First-principles data

B3-type GaN with Y at 41.7% cation-site occupancy, fully relaxed, single Ga28Y20N48 SQS
functional: r2SCAN+rVV10
remark: not checked against measurements
unit-cell parameter a: 4.798 Å

rutile TiO2 with 2 La_Ti and 1 V_O per 8-f.u. cell, (110) film at a biaxial strain of +2%, lowest-energy atomic arrangement found, space group P1, ideal rutile basis with a ≤ b
functional: LDA
remark: not checked against measurements; the rutile cell is partly reconstructed; for one orientation of the dopants
cell parameter a: 4.928 Å
cell length b: 4.989 Å
c: 3.122 Å
formula-unit volume: 37.67 Å3
maximum absolute deviation of the lattice angles α, β, γ from 90°: 9.5 deg

wz-GaN with a cation-site Gd concentration of 33.3%, fully relaxed, single Ga32Gd16N48 SQS
functional: r2SCAN+rVV10
remark: not checked against measurements
unit-cell parameter a: 3.404 Å
lattice parameter c: 5.354 Å

Cu4 Sc3 Si4 (Immm), c > b > a
functional: r²SCAN
a-axis lattice constant: 3.940 Å
b-axis length: 6.389 Å
c: 13.022 Å

rutile TiO2 with 2 Al_Ti and 1 V_O per 16-f.u. cell, lowest-energy arrangement considered, +1% biaxial epitaxial strain, (001) film, space group Cm, No. 8, ideal rutile axes ordered a ≤ b
functional: r2SCAN+rVV10
remark: not checked against measurements; the rutile cell can't hold a distortion that may lower it
cell parameter a: 4.614 Å
cell length b: 4.614 Å
c: 2.923 Å
formula-unit volume: 31.11 Å3
maximum absolute deviation of the lattice angles α, β, γ from 90°: 1.1 deg

(In, Y)-codoped w-AlN with In on 12.5% and Y on 12.5% of cation sites, fully relaxed, single Al36In6Y6N48 SQS
functional: LDA
remark: not checked against measurements
unit-cell parameter a: 3.222 Å
lattice parameter c: 5.109 Å

MgIn3 (Pm-3m)
functional: PBEsol
a-axis lattice constant: 4.573 Å
measured: a = 4.6 Å (L1_2 (AuCu3 type))

wz-AlN with a cation-site Sc concentration of 41.7%, (0001) thin film under +1% biaxial strain, one quasirandom Al28Sc20N48 supercell
functional: r2SCAN+rVV10
remark: not checked against measurements
unit-cell parameter a: 3.341 Å
lattice parameter c: 4.889 Å

wurtzite AlN with Zr on 6.25% of the cation sites and compensating vacancies on 2.08% of the cation sites, (0001) film at +1% biaxial strain, one quasi-random Al44Zr3N48 cell
functional: PBEsol
remark: not checked against measurements
unit-cell parameter a: 3.189 Å
lattice parameter c: 4.921 Å

Ru (P63/mmc)
functional: PBEsol
a-axis lattice constant: 2.692 Å
c: 4.247 Å

Si-doped layered hexagonal Al0.67Sc0.33N with charge-compensating cation vacancies (Si on 18.8%, vacancies on 6.25% of cation sites), layers held flat, fully relaxed, single Al20Sc16Si9N48 SQS
functional: LDA
remark: not checked against measurements
unit-cell parameter a: 3.369 Å
lattice parameter c: 4.251 Å

zb-Al0.75Sc0.25N with 12.5% of the cations replaced by Ca and 4.17% of the N sites left vacant for charge compensation, fully relaxed, single Al30Sc12Ca6N46 SQS
functional: r2SCAN+rVV10
remark: not checked against measurements
unit-cell parameter a: 4.584 Å